First-principles data

Within r²SCAN, a complex of the C self-interstitial and a C-on-Si antisite defect in 4H-SiC (P6₃mc, hexagonal) (4H polytype, charge -1, Cs symmetry, atom: the other of the defect's two C, with 3 C as neighbours) is found to have a single-atom (Einstein) wavenumber (stiffest axis, with all other atoms held) of 1057 cm-1, a single-atom (Einstein) wavenumber (middle axis, with all other atoms held) of 879 cm-1 and a single-atom (Einstein) wavenumber (softest axis, with all other atoms held) of 423 cm-1.

Within ωB97X-D3(BJ), the gas-phase reaction MoCl5 + Si(OCH3)(OSiH3)3 → Mo(OSi(OSiH3)3)Cl4 + CH3Cl (second reactant: a molecular model of a methoxy group; surface modeled: silica) is found to have a reaction entropy at 298 K and 1 bar of -52.1 J/(mol K) and a zero-point contribution to the reaction enthalpy of -1.2 kJ/mol.

polar orthorhombic (Pca21) HfO₂ with Ti on 6.25% of the cation sites ((001) film at -1% biaxial strain, one quasi-random Hf30Ti2O64 cell, single domain, axis 1 the long one and 3 along the polarization as counted from fluorite) was studied in r²SCAN (remark: not checked against measurements), where its piezoelectric constant e33 equals -1.09 C/m², its piezoelectric constant e31 equals -1.91 C/m², its piezoelectric constant e32 equals -1.68 C/m², its piezoelectric constant e15 equals -0.30 C/m² and its piezoelectric constant e24 equals 0.73 C/m².

Al₀.₇₅Sc₀.₂₅N (wurtzite), Zn content 2.08% and Zr content 2.08% of cation sites (stress-free, one quasi-random Al34Sc12ZrZnN48 cell) was studied in r²SCAN (remark: the same calculation in r2SCAN+rVV10 missed its lab check), where its electromechanical coupling kt² equals 14.5 %.

Within r²SCAN ΔSCF on r²SCAN+rVV10 geometries, a surface N atom (bonded to 3 Ga, and to C of the adsorbate; level with the adsorbate-free surface's top heavy atom) beside intact adsorbed acetic acid on clean GaN(101̄0) surface (coverage 1.01 per nm²) (remark: its lab check passed, but had no case like this; at best metastable, as a reacted form is lower) is found to have a core-level N 1s binding energy (from the vacuum level of the adsorbate-free surface, calibrated to one measured line) of 401.93 eV, a core-level N 1s binding-energy shift (relative to the substrate's own line) of 0.14 eV, an initial-state part of the N 1s shift (relative to the substrate's own line) of -0.30 eV and a final-state (screening) part of the N 1s shift (relative to the substrate's own line) of 0.44 eV.

Within rev-vdW-DF2, the reaction CH3CH(CH2)CH3* → CH3C(CH2)CH3* + H* on Al-terminated Al3Ti(110) (remark: not checked against measurements) is found to have a reaction energy (each species adsorbed separately) of 0.34 eV.

the first intermediate in the aqueous cleavage of the Ge-Ge bond of Ge(GeH3)(OH)2-GeH3 (a cluster model of germanium) by HF with acetic acid (3 further explicit waters, etchant at 1 mol/L, its parts already together, associative path; at this point: adduct) was studied in ωB97M-V/SMD//B3LYP-D4, where its Ge-Ge Wiberg bond order (bond to the leaving group) equals 0.94, its intrinsic atomic orbital charge on the central Ge equals 0.92 e, its intrinsic atomic orbital charge on the leaving Ge equals 0.28 e and its Ge-F Wiberg bond order (new bond) equals 0.42.

Within ωB97M-V//PBE0-D3(BJ), the gas-phase reaction CH3F → CH3 + F (remark: not checked against measurements) is found to have a reaction enthalpy at 298 K of 461.4 kJ/mol.